According to transition-state theory on r²SCAN+rVV10, (cyclopentadienyl)tris(dimethylamido)hafnium adsorbed on a full inhibitor layer of pyridine (bound by pyridine → C5H4N* + ½ H2; 4.7 per nm²) on bare Cu(111) (1.48 nm² cell) (remark: not checked against measurements; with estimated vibrations) has a log10 of the rate constant of molecular desorption in s⁻¹ (150 °C) of 12.7.
At the transition-state theory on rev-vdW-DF2//r²SCAN+rVV10 level, RuO4 adsorbed on a full inhibitor layer of butyltrihydroxysilane (bound by Si(nBu)(OH)3 + H* → SiC4H11O2* + H2O; 2.8 per nm²) on OH-terminated amorphous SiO2 (4.1 OH nm⁻²) (1.45 nm² cell) (remark: not checked against measurements; one patch of a glass that a learned potential made; the slab has a lower form; with estimated vibrations) shows a log10 of the rate constant of molecular desorption in s⁻¹ (150 °C) of 12.9.
At the transition-state theory on ωB97M-V//r²SCAN+rVV10 level, H2 adsorbed on β-Si3N4(0001) with 6.0 OH and 6.0 NH per nm², carrying the product of Mo(CO)6 → Mo(CO)5* + CO (1.50 nm² cell) (remark: not checked against measurements; the slab has a lower form) shows a log10 of the rate constant of molecular desorption in s⁻¹ (250 °C) of 13.0, a log10 of the rate constant of molecular desorption in s⁻¹ (350 °C) of 13.0 and a log10 of the rate constant of molecular desorption in s⁻¹ (450 °C) of 13.0.
At the transition-state theory on optB88-vdW//r²SCAN+rVV10 level, (2,4-dimethylpentadienyl)(ethylcyclopentadienyl)ruthenium adsorbed on a full inhibitor layer of butylphosphonic acid (bound by BuPO3H2 → PC4H10O3* + ½ H2; 5.7 per nm²), less one molecule per cell, on bare ruthenium(0001) (1.57 nm² cell) (remark: not checked against measurements; the reference layer relaxed to a lower form; with estimated vibrations) shows a log10 of the rate constant of molecular desorption in s⁻¹ (150 °C) of 11.2 and a log10 of the rate constant of molecular desorption in s⁻¹ (250 °C) of 12.7.
At the transition-state theory on HSE06-D3(BJ)//r²SCAN+rVV10 level, methoxo(methyl)bis(methylcyclopentadienyl)hafnium adsorbed on Si(100) (2×1) reconstructed surface with every dimer atom capped by one H (1.18 nm² cell) (remark: not checked against measurements) shows a log10 of the rate constant of molecular desorption in s⁻¹ (150 °C) of 9.8, a log10 of the rate constant of molecular desorption in s⁻¹ (250 °C) of 11.5 and a log10 of the rate constant of molecular desorption in s⁻¹ (350 °C) of 12.7.
According to transition-state theory on r²SCAN+rVV10, tetrakis(dimethylamido)molybdenum adsorbed on a full inhibitor layer of aniline (bound by aniline + OH* → C6H6N* + H2O; 4.5 per nm²) on amorphous Al2O3 with 7.2 OH per nm² (1.11 nm² cell) (remark: not checked against measurements; one patch of a glass that a learned potential made; the slab has a lower form; with estimated vibrations) has a log10 of the rate constant of molecular desorption in s⁻¹ (150 °C) of 12.0.
According to transition-state theory on rev-vdW-DF2//r²SCAN+rVV10, MoO2Cl2 adsorbed on a full inhibitor layer of butanethiol (bound by BuSH + OH* → C4H9S* + H2O; 3.1 per nm²) on amorphous Ta2O5 with 4.7 OH per nm² (1.27 nm² cell) (remark: not checked against measurements; one patch of a glass that a learned potential made; the slab has a lower form; with estimated vibrations) has a log10 of the rate constant of molecular desorption in s⁻¹ (250 °C) of 11.8.
At the transition-state theory on rev-vdW-DF2//r²SCAN+rVV10 level, methoxo(methyl)bis(methylcyclopentadienyl)hafnium adsorbed on a full inhibitor layer of butanal (bound by butanal → C4H7O* + ½ H2; 4.0 per nm²) on bare tungsten(110) (1.48 nm² cell) (remark: not checked against measurements; with estimated vibrations) shows a log10 of the rate constant of molecular desorption in s⁻¹ (150 °C) of 12.7.
At the transition-state theory on optB88-vdW//r²SCAN+rVV10 level, tricarbonyl(2,3-dimethylbutadiene)ruthenium adsorbed on a full inhibitor layer of acetylacetone (enol) (bound by Hacac → C5H7O2* + ½ H2; 3.4 per nm²), less one molecule per cell, on bare TiN(100) (1.78 nm² cell) (remark: not checked against measurements; its electronic state is in doubt; with estimated vibrations) shows a log10 of the rate constant of molecular desorption in s⁻¹ (150 °C) of 12.6.
According to transition-state theory on rev-vdW-DF2//r²SCAN+rVV10, Si3H8 adsorbed on amorphous Si2N2O substrate exposing 1.7 NH2, 3.4 OH and 3.4 NH sites per square nanometer (1.18 nm² cell) (remark: not checked against measurements; one patch of a glass that a learned potential made; the slab has a lower form) has a log10 of the rate constant of molecular desorption in s⁻¹ (150 °C) of 12.4.
At the transition-state theory on r²SCAN+rVV10 level, tricarbonyl(trimethylenemethane)ruthenium adsorbed on a full inhibitor layer of acetylacetone (enol) (bound by Hacac → C5H7O2* + ½ H2; 2.7 per nm²) on bare cobalt(0001) (1.47 nm² cell) (remark: not checked against measurements; with estimated vibrations) shows a log10 of the rate constant of molecular desorption in s⁻¹ (150 °C) of 12.4.
According to transition-state theory on optB88-vdW//r²SCAN+rVV10, an inhibitor layer of pyridine (bound by pyridine → pyridine*) on w-CoO(0001) with a bridging OH density of 5.7 × 10¹⁴ cm⁻² (Co native oxide model) (1.40 nm² cell, 0.7 molecules per nm²) (remark: r2SCAN+rVV10 missed its lab check on layers' densities and losses; this layer may not form; this method nearly closes the oxide's gap) has a log10 of the rate constant of molecular desorption in s⁻¹ (150 °C) of 4.7, a log10 of the rate constant of molecular desorption in s⁻¹ (250 °C) of 7.0, a log10 of the rate constant of molecular desorption in s⁻¹ (350 °C) of 8.6 and a log10 of the rate constant of molecular desorption in s⁻¹ (450 °C) of 9.7.